DFT results

interstitial H in amorphous InGaZnO4 of low density (5.24 g/cm³), 168-atom sample no. 5 by DFT-r2SCAN (remark: a learned potential made the glass; not checked against measurements) → average site energy over all O sites, referenced to the lowest-energy configuration found, q = +1 0.71 eV, SD of the energy over all O sites, q = +1 0.40 eV